First-principles data

Crystal, Case, Functional, Remark, Result
reaction Ru(Me-amd)(CO)2* → Ru(CO)2* + Me-amd* on Al-terminated RuAl(100), "Me-amd: N,N'-dimethylacetamidinate", harmonic transition-state theory on r2SCAN+rVV10//rev-vdW-DF2, "the same calculation in rev-vdW-DF2 missed its lab check on barriers; no saddle, as the path falls straight to the products", "log10 of the forward rate constant in s⁻¹ (200 °C) 11.0; log10 of the forward rate constant in s⁻¹ (300 °C) 11.6; log10 of the forward rate constant in s⁻¹ (400 °C) 12.0; log10 of the backward rate constant in s⁻¹ (300 °C, per site at unit coverages) 5.7"
bare Ru(0001), "C atom (bonded to 3 H and C; one of 3 alike) of intact adsorbed (2,4-dimethylpentadienyl)(ethylcyclopentadienyl)ruthenium, coverage 0.99 per nm²", RPBE ΔSCF on r2SCAN+rVV10 geometries, "not checked against measurements; partly dissociated, with a bond stretched by over 18%", "core-level C 1s binding-energy shift (relative to C bonded to 3 H and C in gaseous Ru(EtCp)(dmpd), 1.51 Å from its heavy neighbour, after adding the adsorbate-free surface's work function) -0.31 eV"